DFT results

r²SCAN gives a Ga atom (bonded to 4 O; 2.96 Å from the defect) at an O vacancy holding two H (charge 0; as two H on metals; the missing O was bonded to 2 Ga and 2 Zn; nearest metals Zn at 1.9 Å, Ga at 2.0 Å, Ga at 2.1 Å, Zn at 2.4 Å and Zn at 3.4 Å) in amorphous In-Ga-Zn oxide (In:Ga:Zn = 1:3:2) (remark: such values missed their lab check; a learned potential made the glass) a ⁷¹Ga C_Q of -18.7 MHz and an EFG asymmetry parameter η of 0.81.
LAK on r2SCAN geometries gives a Ga atom (bonded to 4 O; 3.06 Å from the defect) at an O vacancy (charge 0; the missing O was bonded to 3 Ga; nearest metals Ga at 2.2 Å, Ga at 2.3 Å, Ga at 2.3 Å, Zn at 2.8 Å and Ga at 3.1 Å) in amorphous oxide with a metal composition of In:Ga:Zn = 1:4:1 (remark: such values missed their lab check; a learned potential made the glass; includes a lasting rearrangement of the glass) a ⁷¹Ga C_Q of -15.4 MHz.
LAK on r2SCAN geometries gives a Ga atom (bonded to 4 O; 3.70 Å from the defect) at an O vacancy holding one H (charge -1; as H on metal; the missing O was bonded to 3 Ga; nearest metals Ga at 1.6 Å, Ga at 1.7 Å, Ga at 2.1 Å, Ga at 3.2 Å and Ga at 3.6 Å) in amorphous Ga-Zn oxide (Ga:Zn = 5:1) (remark: such values missed their lab check; a learned potential made the glass; metals trap two of the electrons) a ⁷¹Ga C_Q of -34.4 MHz.
HSE06 on r2SCAN geometries gives a Ga atom (bonded to 5 O; 3.04 Å from the defect) at interstitial H (charge -1; as a hydroxyl; nearest metals Ga at 2.4 Å, Zn at 2.7 Å, Ga at 2.8 Å, Ga at 3.0 Å and Ga at 3.0 Å) in amorphous Ga-Zn-O with Ga:Zn = 2:1 (remark: such values missed their lab check; a learned potential made the glass; metals trap two of the electrons) a ⁷¹Ga C_Q of -12.3 MHz.
r²SCAN predicts that a Ga atom (bonded to 4 O at 1.84 to 1.87 Å) (the higher in coupling of 2 such) in amorphous Ga-Zn oxide (Ga:Zn = 1:1) (defect-free, quenched sample 6) (remark: such values missed their lab check; a learned potential made the glass) has a ⁷¹Ga C_Q of -4.2 MHz and an EFG asymmetry parameter η of 0.67.
r²SCAN gives a Ga atom (bonded to 5 O; 2.81 Å from the defect) at interstitial H (charge -1; as H on metal; nearest metals Ga at 1.7 Å, Ga at 1.9 Å, Ga at 2.8 Å, Ga at 3.2 Å and Ga at 3.3 Å) in amorphous form of Ga2O3 (remark: such values missed their lab check; a learned potential made the glass; usually not the lowest form at this charge) a ⁷¹Ga C_Q of 19.2 MHz and an EFG asymmetry parameter η of 0.29.
HSE06 on r2SCAN geometries gives a Ga atom (bonded to 4 O; 3.34 Å from the defect) at interstitial H (charge -1; as a hydroxyl; nearest metals Ga at 2.4 Å, Ga at 2.6 Å, Zn at 2.6 Å, Zn at 2.8 Å and Zn at 3.0 Å) in amorphous Ga-Zn-O with Ga:Zn = 1:2 (remark: such values missed their lab check; a learned potential made the glass; metals trap two of the electrons, and in HSE06 such forms are almost never as stable as charge +1; the sign means little, as η is near 1) a ⁷¹Ga C_Q of 23.9 MHz.
HSE06 on r2SCAN geometries gives a Ga atom (bonded to 4 O; 3.09 Å from the defect) at interstitial H (charge +1; as a hydroxyl; nearest metals Ga at 2.4 Å, In at 2.6 Å, Ga at 3.1 Å, Ga at 3.2 Å and In at 3.2 Å) in amorphous In-Ga oxide (In:Ga = 1:2) (remark: such values missed their lab check; a learned potential made the glass; includes a lasting rearrangement of the glass) a ⁷¹Ga C_Q of -25.6 MHz.